{"compound": "Sn2Zn4SiGeN8", "space_group": "No. 6", "method": "AM05", "remark": "doubtful: it includes the strain energy of another functional's geometry", "energy of mixing from Zn2SnGeN4 and Zn2SnSiN4 in the Pmn21 structure [meV/atom]": 2.575}